Within HSE06, ZrPtGe in P-62m, hexagonal is found to have a density of states within about 0.2 eV of the Fermi level of 0.302 states/eV per atom.